DFT results

crystal  symmetry  functional  result
Gd3Pt2Si4  C2/m  DFT-r2SCAN  density of states at the Fermi energy 0.42 per eV per atom
Cs2Ac2Ti3O10  No. 139  r2SCAN shifted to the HSE06 gap  RI at 589 nm (polarization ⊥ c) 2.13; refractive index n in the crystallographic c direction at λ = 589 nm 2.18
TlSrIO6  P312  DFT-r2SCAN  calculated Eg 2.20 eV
BaNiGa4  No. 51  DFT-r2SCAN  calculated Eg 0.00 eV
Cu2SbTe2  No. 194  DFT-HSE06  calculated Eg^SOC 0.00 eV
C10H12O2S4W  P-1  r2SCAN+rVV10  W 5d orbital occupancy per atom 4.8; occupied W 5d band center relative to the valence band maximum -2.91 eV; H 1s orbital occupancy per atom 0.6; occupied H 1s band center relative to the valence band maximum -5.17 eV; C 2p orbital occupancy per atom 2.8; occupied C 2p band center relative to the valence band maximum -5.27 eV
NaCu2TaSe4  No. 111  DFT-HSE06  calculated Eg^dir 2.88 eV; calculated Eg^SOC 2.43 eV; calculated minimum vertical band gap in the presence of SOC 2.86 eV
Sr2AlGe3  No. 69  DFT-r2SCAN  Drude plasma energy ħΩ_p 4.05 eV; root-mean-square Fermi velocity 5.94 ×10⁵ m/s; ρ0λ product 19.3 ×10⁻¹⁶ Ω m²; minimum unscreened plasma frequency 2.26 eV; maximum plasma frequency 5.58 eV; best-axis ρλ 11.0 ×10⁻¹⁶ Ω m²